Calculated properties

L12 MnNi3 (Pm-3m, cubic); r²SCAN; mean Bader charge (Mn) 0.68 e; mean Bader charge (Ni) -0.23 e
RuTa11 (Immm, orthorhombic); r²SCAN; mean Bader charge (Ta) 0.13 e; mean Bader charge (Ru) -1.42 e
YCrMoO6 (P-31c); r²SCAN+U; mean Bader charge (Y) 2.35 e; mean Bader charge (Cr) 1.88 e; mean Bader charge (Mo) 2.94 e; mean Bader charge (O) -1.19 e
BBiPd3 (Pm-3m, cubic); r²SCAN; mean Bader charge (Pd) -0.21 e; mean Bader charge (B) 0.03 e; mean Bader charge (Bi) 0.61 e
Na3PSSe3 (R3c, rhombohedral); r²SCAN; mean Bader charge (Na) 0.86 e; mean Bader charge (P) 0.80 e; mean Bader charge (Se) -0.80 e; mean Bader charge (S) -0.99 e
B5Lu3O12 (Pmna, orthorhombic); r²SCAN; mean Bader charge (Lu) 2.25 e; mean Bader charge (B) 2.43 e; mean Bader charge (O) -1.58 e
C9H4BrNS3 (C2/c, monoclinic); r²SCAN+rVV10; mean Bader charge (C) -0.03 e; mean Bader charge (H) 0.10 e; mean Bader charge (N) -1.26 e; mean Bader charge (S) 0.38 e; mean Bader charge (Br) 0.01 e
Cd2Rb2S4Sr (C2/m, monoclinic); r²SCAN+rVV10; mean Bader charge (Rb) 0.82 e; mean Bader charge (Sr) 1.51 e; mean Bader charge (Cd) 0.81 e; mean Bader charge (S) -1.19 e
AgAs2AuCs4 (C2/m, monoclinic); r²SCAN+rVV10; mean Bader charge (Cs) 0.70 e; mean Bader charge (Ag) -0.19 e; mean Bader charge (Au) -0.57 e; mean Bader charge (As) -1.02 e
K2LiO4Pa (P2/m, monoclinic); r²SCAN; mean Bader charge (K) 0.82 e; mean Bader charge (Li) 0.91 e; mean Bader charge (Pa) 2.83 e; mean Bader charge (O) -1.35 e
Al7Cu2Y3 (R-3m, rhombohedral); r²SCAN; mean Bader charge (Y) 1.46 e; mean Bader charge (Cu) -1.88 e; mean Bader charge (Al) -0.09 e
Bi2O8PuTl (C2/m, monoclinic); r²SCAN; mean Bader charge (Tl) 1.60 e; mean Bader charge (Bi) 2.05 e; mean Bader charge (Pu) 2.77 e; mean Bader charge (O) -1.06 e
Ca2Fe9O13 (C2/m); r²SCAN+U; mean Bader charge (Ca) 1.57 e; mean Bader charge (Fe) 1.63 e; mean Bader charge (O) -1.37 e
Cl6CsPb2Tl (Amm2, orthorhombic); r²SCAN+rVV10; mean Bader charge (Cs) 0.88 e; mean Bader charge (Tl) 0.79 e; mean Bader charge (Pb) 1.33 e; mean Bader charge (Cl) -0.72 e
YNb2Ga4 (I4/mmm); r²SCAN; mean Bader charge (Y) 1.61 e; mean Bader charge (Nb) 0.58 e; mean Bader charge (Ga) -0.69 e
Co7FeRh2 (P-1, triclinic); r²SCAN; mean Bader charge (Fe) 0.39 e; mean Bader charge (Co) 0.10 e; mean Bader charge (Rh) -0.56 e
FrY5S8 (C2/m); r²SCAN+rVV10; mean Bader charge (Fr) 0.85 e; mean Bader charge (Y) 2.02 e; mean Bader charge (S) -1.37 e
TlHgFeF6 (P-31c); r²SCAN+U; mean Bader charge (Tl) 0.94 e; mean Bader charge (Hg) 1.34 e; mean Bader charge (Fe) 2.13 e; mean Bader charge (F) -0.74 e
Ga6RuY2 (P-3m1, trigonal); r²SCAN; mean Bader charge (Y) 1.61 e; mean Bader charge (Ru) -0.96 e; mean Bader charge (Ga) -0.38 e
Ga2IrPdSr (P4/nmm, tetragonal); r²SCAN; mean Bader charge (Sr) 1.42 e; mean Bader charge (Ir) -1.44 e; mean Bader charge (Pd) -0.71 e; mean Bader charge (Ga) 0.37 e
Si5Yb3 (P-62m, hexagonal); r²SCAN; mean Bader charge (Yb) 1.38 e; mean Bader charge (Si) -0.83 e
CuGa8In2 (P4/mmm, tetragonal); r²SCAN; mean Bader charge (Cu) -0.43 e; mean Bader charge (In) 0.25 e; mean Bader charge (Ga) -0.01 e
Cu3Pd2Y2 (C2/m, monoclinic); r²SCAN; mean Bader charge (Y) 1.70 e; mean Bader charge (Pd) -1.10 e; mean Bader charge (Cu) -0.40 e
Ag5AlAu6 (Cmmm, orthorhombic); r²SCAN; mean Bader charge (Ag) 0.17 e; mean Bader charge (Au) -0.42 e; mean Bader charge (Al) 1.64 e